1. trigonal As2PTe3 (space group P-3m1, #164): r²SCAN+rVV10 mean atomic volume 25.6 Å^3/atom
2. trigonal Ag2SeSrTe (space group P3m1, #156), -3% (10-10) biaxial strain: HSE mean atomic volume 26.4 Å^3/atom
3. trigonal C3Cr4N3V2 (space group P3m1, #156): GGA-PBEsol mean atomic volume 8.1 Å^3/atom
4. trigonal AsIn3PSb (space group P3m1, #156): r²SCAN mean atomic volume 29.7 Å^3/atom
5. tetragonal Mg2SiTe4 (space group I-42m, #121): WC mean atomic volume 33.1 Å^3/atom
6. monoclinic ClCs6F3H2 (space group Cm, #8): r²SCAN+D3(BJ) mean atomic volume 30.5 Å^3/atom
7. Si5Ge4Sn (space group Imm2), +2.4% uniaxial strain along [001]: GGA-PBEsol mean atomic volume 22.6 Å^3/atom
8. hexagonal Au3Nb4 (space group P6/mmm, #191): r²SCAN mean atomic volume 17.8 Å^3/atom
9. tetragonal AlMn5Si2 (space group I4/mmm, #139): HSE03 (remark: doubtful: it relaxed to a cell whose proportions differ from the given one's by over 8%) mean atomic volume 15.3 Å^3/atom
10. cubic B4Nb3Ta (space group Pm-3m, #221), under uniaxial strain of +1.6% in the [110] direction: r²SCAN mean atomic volume 12.3 Å^3/atom
11. tetragonal CaNiO2 (space group P4/mmm, #123), under 4 GPa pressure: SevenNet-0 (machine-learned potential) mean atomic volume 11.8 Å^3/atom
12. BaGe3Te4 (space group Pm), +1.5% biaxial strain in the (100) plane: PET-OMat-S (machine-learned potential) mean atomic volume 33.2 Å^3/atom
13. orthorhombic Ge4Ni4Ti3 (space group Immm, #71), -1% (001) biaxial strain: r²SCAN mean atomic volume 13.5 Å^3/atom
14. cubic MoNb4Ti (space group F-43m, #216): r²SCAN mean atomic volume 18.2 Å^3/atom
15. trigonal Co8InZr3 (space group P3m1, #156), NM calculation: GGA-PBEsol mean atomic volume 13.1 Å^3/atom
16. orthorhombic CHf3N3Nb (space group Amm2, #38): HSE mean atomic volume 11.5 Å^3/atom